First-principles data

Task: estimate the optB88-vdW//rev-vdW-DF2 result for cyclo[C(CH)CCCHCH(O)] adsorbed on Ir(100) (remark: the same calculation in rev-vdW-DF2 missed its lab check).
Answer: formation energy (against CH4(g), H2O(g) and H2(g)) 7.47 eV

Task: estimate the HISS result for O vacancy in the vicinity of the a-Al2O3/a-ZrO2 interface (3.2 Å into a-ZrO2 from interface 1, 3 Zr neighbors, EF = E_VBM(a-ZrO2), O2 molecule reference) (remark: one site in one model; a lower structure may be missing; not checked against measurements).
Answer: formation energy (charge +2) -3.91 eV

Task: estimate the HSE06 result for near-interface V_Si in a SiO2/Si0.75Ge0.25(001) stack (Si0.75Ge0.25 strained to Si) (interface 1, 5.0 Å into the Si0.75Ge0.25 layer, first shell 1 Ge + 3 Si, EF at the VBM (Si0.75Ge0.25), μ_Si from elemental Si) (remark: one site in one model; not converged with the cell's size; not checked against measurements).
Answer: formation energy (charge +1) 3.47 eV and formation energy (charge -1) 3.77 eV

Q: What does optB88-vdW//rev-vdW-DF2 give for HCOO adsorbed on Mo(110) precovered with 1.1 PhMe per nm² (1.75 nm² cell) (remark: the same calculation in rev-vdW-DF2 missed its lab check on clean surfaces)?
A: The formation energy (against H2O(g), CH4(g) and H2(g)) is -0.31 eV.

Task: estimate the r2SCAN result for a single As vacancy near where Al2O3 meets the Ga-terminated (001) face of GaAs (1.7 Å into the GaAs from interface 1, the upper cation-terminated (001) face of GaAs against Al2O3, at a site bonded to 4 Ga, Fermi level at the VBM of GaAs, against grey As) (remark: one site in one model; the defect moves or rebonds away from this site; includes a wider rearrangement of the stack; not checked against measurements).
Answer: formation energy (charge 0) 3.09 eV

Q: What does rev-vdW-DF2 give for SiH3 adsorbed on a (211) rhodium surface already carrying 1.7 acetylacetonate groups per square nanometer (1.78 nm² cell, acac: acetylacetonate) (remark: this method missed its lab check on clean surfaces; an adsorbed state may be short-lived)?
A: The formation energy (against SiH4(g) and H2(g)) is -2.39 eV.

Task: estimate the r²SCAN+rVV10//rev-vdW-DF2 result for CH3CH(CH3)NCHCHNC(CH3)CH3 on the Ni/Si-terminated NiSi(010) surface (b < a < c setting) (remark: the same calculation in rev-vdW-DF2 missed its lab check).
Answer: formation energy (against CH4(g), NH3(g) and H2(g)) 5.92 eV

Q: What does optB88-vdW//rev-vdW-DF2 give for CH3CH(CH3)N adsorbate on NiAl(100), Al-terminated (remark: the same calculation in rev-vdW-DF2 missed its lab check)?
A: The formation energy (against CH4(g), NH3(g) and H2(g)) is 0.74 eV.

Task: estimate the DD-PBE0 result for interstitial F in amorphous In-Zn oxide (In:Zn = 1:3) (at a site where it rests at charge -1 as a fluoride ion, with F bonded to Zn at 2.03 Å, Zn at 2.05 Å, Fermi level at the conduction band minimum, against ½F2) (remark: a learned potential made the glass; not checked against measurements; one site in one model).
Answer: formation energy (charge -1) -3.16 eV

Q: What does DD-PBE0 give for fluorine interstitial (F_i) in amorphous In-Zn oxide with In:Zn = 2:1 (site where it relaxes to a fluoride ion in the -1 charge state, d(F–Zn) = 2.16 Å, d(F–In) = 2.25, 2.35 Å, EF = EC, μ_F = ½E(F2)) (remark: a learned potential made the glass; not checked against measurements; one site in one model; includes a lasting rearrangement of the glass)?
A: The formation energy (charge -1) is -3.26 eV.

Q: What does optB88-vdW//rev-vdW-DF2 give for COH on the Si-terminated ZrSi2(021) surface (axes c < a < b) (remark: the same calculation in rev-vdW-DF2 missed its lab check)?
A: The formation energy (against CH4(g), H2O(g) and H2(g)) is 1.91 eV.

Task: estimate the r2SCAN result for a near-interface V_Si at the polar faces of 4H-SiC under nitrided SiO2 (3.2 Å into the 4H-SiC from interface 1, the Si face, (0001), of 4H-SiC against nitrided SiO2, at a site bonded to 4 C, Fermi level at the VBM of 4H-SiC, against Si) (remark: one site in one model; not checked against measurements).
Answer: formation energy (charge -1) 8.07 eV, formation energy (charge -2) 9.78 eV, formation energy (charge -3) 12.19 eV and formation energy (charge -4) 15.07 eV

Task: estimate the DD-PBE0 result for fluorine interstitial (F_i) in amorphous Ga-Zn oxide with Ga:Zn = 1:1 (site where it relaxes to a fluoride ion in the -1 charge state, F coordinated to Ga (1.88 Å) and Zn (2.14 Å), Fermi level at the CBM, relative to ½F2) (remark: a learned potential made the glass; not checked against measurements; one site in one model).
Answer: formation energy (charge -1) -4.16 eV

Task: estimate the HISS result for interstitial O near the interface of amorphous Al2O3 on amorphous InGaZnO4 (1.5 Å into the amorphous InGaZnO4 from interface 2, bonded to 1 In + 2 O at charge +2, bonded to 1 Al + 1 Ga + 1 In + 1 Zn at charge -2, Fermi level at the VBM of amorphous InGaZnO4, against O2 molecules) (remark: one site in one model; not converged with the cell's size; not checked against measurements).
Answer: formation energy (charge +2) -2.49 eV

Task: estimate the r²SCAN+rVV10//rev-vdW-DF2 result for a SiHI2 adsorbate on Si-terminated Mo3Si(110) bearing 7.4 Br atoms nm⁻² (cell cross-section 1.35 nm^2) (remark: the same calculation in rev-vdW-DF2 missed its lab check on clean surfaces; the layer rearranges into a higher form than its reference, and a lower one may exist; an adsorbed state may be short-lived).
Answer: formation energy (against HI(g), SiH4(g) and H2(g)) -0.92 eV and change in adsorption energy from the clean surface (positive if weaker) 2.39 eV

Task: estimate the HSE06 result for self-trapped holes (a peroxide at charge +2) in amorphous Ga-Zn oxide (Ga:Zn = 1:2) (on atoms within a few Å of an O site at the top of the valence band, originally bonded to Zn at 1.94 Å, Zn at 1.95 Å, Zn at 1.99 Å, Zn at 2.04 Å, Fermi level at the conduction band minimum, against the perfect film) (remark: a learned potential made the glass; not checked against measurements, and a related check on crystals missed; a single hole may be bound too weakly; one site in one model).
Answer: formation energy (charge +1) 2.55 eV